1. saturated AlN(10-10) with one Al–NH2 bond per topmost Al and one N–H bond per topmost N, band of the antisymmetric C-H stretch of CH3 bonded to N (mixed with the C-H stretch of CH3 bonded to N; the lower in wavenumber of 2 such; 5 modes per cell) at the reacting site after the step N-H* + Hf(NMe2)4 → N-Hf(NMe2)3* + HNMe2, 0.9 nm² cell: rev-vdW-DF2 (remark: not checked against measurements; the product may have lower forms) infrared intensity per cell for polarization perpendicular to the surface 58 km/mol
2. polar o-HfO2 with 3.12% of the cations replaced by Sr and 1.56% of the O sites left vacant as compensation, clamped to the polar phase's (001) plane at 0% biaxial strain, in its own lowest orientation, one quasi-random Hf31SrO63 cell: GGA-PBEsol (remark: not checked against measurements) energy referenced to the polar Pca21 film 0.0 meV per formula unit
3. the gas-phase dissociative electron attachment e⁻ + GaMe2(NEt2) → GaMe(NEt2)⁻ + CH3: ωB97M-V//ωB97X-D3(BJ) (remark: not checked against measurements) thermodynamic energy threshold E_thr at 0 K 1.99 eV
4. Si(100)-(2×1) with every dimer capped by one OH and one H, the OH groups aligned on one side of the row, C atom (in C3H9Si; bonded to 3 H and Si; one of 3 alike) of the adsorbed product of the step O-H* + SiMe3(NMe2) → O-SiMe3* + HNMe2, coverage 0.85 per nm²: HSE06 ΔSCF on r2SCAN+rVV10 geometries (remark: not checked against measurements; the product may have lower forms) XPS chemical shift of C 1s with respect to C bonded to 3 H and one Si in gaseous (dimethylamino)trimethylsilane -1.09 eV
5. Ce-doped rutile TiO2 (3 Ce replacing Ti in 8 formula units), one quasi-random cell, stress-free, space group C2, the ideal rutile cell's axes a ≤ b, single domain at 0 K and fixed strain: GGA-PBEsol (remark: the same calculation in r2SCAN+rVV10 missed its lab check; the cell is polar, so this may be a frozen ferroelectric's response; undoped rutile TiO2 comes out much too soft) orientationally averaged static dielectric constant 49.1, static relative permittivity along the a axis 44.2, static κ along the b axis 44.2, static dielectric tensor component εcc 58.9
6. outward diffusive transport of hydrogen at the stepped (10-15)-oriented Ru surface, 1.0 H atoms/nm², from its most stable site up to 2.15 Å deep to that on the surface, no tunneling: rev-vdW-DF2 + harmonic transition-state theory decimal logarithm of the rate constant k in reciprocal seconds at 200 °C 9.8, decimal logarithm of the rate constant k in reciprocal seconds at 300 °C 10.4, decimal logarithm of the rate constant k in reciprocal seconds at 400 °C 10.8
7. near-interface Ga dangling bond with three N back-bonds at SiO2 on both polar faces of Al0.25Ga0.75N, 0.6 Å into the Al0.25Ga0.75N from interface 1, the metal face, (0001), of Al0.25Ga0.75N against SiO2, total charge 0, reaction: Ga• + H2O → Ga-OH + H: r2SCAN + harmonic transition-state theory (remark: one path at one site in one model; the released atom ends up bonded, not free; may include a change elsewhere in the stack; the reactants have a lower arrangement; only H's modes are counted, with one too many at the saddle; no tunnelling; not checked against measurements) hydrogen/deuterium rate ratio of the forward reaction at 125 °C 4.3, hydrogen/deuterium rate ratio of the forward reaction at 400 °C 2.0
8. TiF4* + AlH2* -> AlH2F* + TiF3* on γ-TiAl(110) with Al termination: RPBE//rev-vdW-DF2 activation barrier with respect to the separately adsorbed reactants 0.63 eV